Calculated properties

* Ta2O5 (tantalum oxide) [Cmmm], -0.8% (001) biaxial strain: GGA-PBEsol (remark: doubtful) electron band mass 0.37 mₑ
* pre-perovskite PbTiO3 [I4/m]: GGA-PBEsol electron band mass 1.09 mₑ
* ordered Hf0.75Zr0.25O2 [C2/c]: GGA-PBEsol electron band mass 0.87 mₑ
* Mg2ZnO3 (magnesium zinc oxide) [P-3m1], +1% (0001) biaxial strain: LDA electron band mass 0.32 mₑ
* LiFeC2O6 [R32]: SCAN (remark: doubtful) electron band mass 5.83 mₑ
* CdMnCl4 (cadmium manganese chloride), sheet, +2% in-plane uniaxial strain perpendicular to the shortest lattice vector, other dimensions fixed: GGA-PBE (remark: doubtful) electron band mass 1.03 mₑ
* CsPbI2Br perovskite [P4/mmm]: GGA-PBEsol electron band mass 0.15 mₑ
* LiBa2LaTi4O12 [I4/mmm]: LDA electron band mass 0.56 mₑ
* ScAlO3 (scandium aluminum oxide) [R32], under uniaxial strain of -2% in the [0001] direction: GGA-PBEsol (remark: doubtful) electron band mass 1.80 mₑ
* La2ScAlO6 (lanthanum scandium aluminum oxide) [I4/m], (001) in-plane biaxial strain of +1.6%, no out-of-plane cell relaxation: GGA-PBE electron band mass 0.73 mₑ
* CsCuMoS4 (cesium copper molybdenum sulfide) [F-43m]: r²SCAN electron band mass 1.09 mₑ
* Hf3Zr2S10, sheet, +0.5% uniaxial strain along a shortest lattice vector: r²SCAN (remark: doubtful) electron band mass 0.55 mₑ
* Mg3HgSeTe3 [R3m]: revTPSS electron band mass 0.12 mₑ
* beta-SiC: SCAN electron band mass 0.29 mₑ; vs expt.: electron mass 0.32 m_e (3C, conductivity)
* AuHO [Aem2]: PBE+D3 (remark: doubtful: the gap is so narrow that the bands may be inverted) electron band mass 0.72 mₑ
* Sr2BiTaO6 (strontium bismuth tantalum oxide) [Pmm2], pressure: 6 GPa: LDA (remark: doubtful) electron band mass 1.23 mₑ
* Cs2CuInBr6 (cesium copper indium bromide) [I4/mmm]: GGA-PBE electron band mass 1.05 mₑ
* CaZnO2 (calcium zinc oxide) [R3m], R3m atomic arrangement with 38% mixed pairs: r²SCAN+D3(BJ)-ATM electron band mass 0.42 mₑ
* Co2SiWO7 [Cm]: mBJ (remark: doubtful) electron band mass 4.82 mₑ
* SnGeTi2O8 [P3], pressure: 3 GPa: GLLB-SC electron band mass 1.71 mₑ
* K4ZrCO6 [C2], on the lattice of K4TiCO6: r²SCAN electron band mass 0.59 mₑ
* corundum-type In2O3 [R-3c]: GGA-PBEsol electron band mass 0.15 mₑ; vs expt.: In2O3 (Ia-3): electron mass 0.3 m_e (density-of-states)
* Zr3Si3N8 [C2]: r²SCAN electron band mass 0.72 mₑ
* PbSi3C4 [Cm], at the lattice parameters of SnSi3C4: GFN1-xTB (tight binding) electron band mass 0.50 mₑ
* ZrSi3C4 [P3m1]: GGA-PBEsol electron band mass 0.65 mₑ
* Ge2SiN4 [Cc]: GGA-PBEsol electron band mass 0.30 mₑ
* ordered Ga0.5Al0.5N [P3m1], -1.5% (11-20) biaxial strain: r²SCAN electron band mass 0.25 mₑ
* rock-salt SrSe [Fm-3m]: PBE+D3(BJ) electron band mass 0.38 mₑ
* MgZn3S2Se2 [P3m1], pressure: 2 GPa: PBE+D3(BJ) electron band mass 0.16 mₑ
* orthorhombic tridymite (SiO2) [C2221]: MS2 electron band mass 0.55 mₑ; vs expt.: SiO2 (amorphous): electron mass 0.5 m_e (film, tunnelling effective mass, thermally grown thin oxide, Fowler-Nordheim tunnelling)
* Zn3In2O6 [R3m]: GGA-PBEsol electron band mass 0.13 mₑ
* InB7N8 [Cmm2], pressure: 8 GPa: rev-vdW-DF2 electron band mass 0.74 mₑ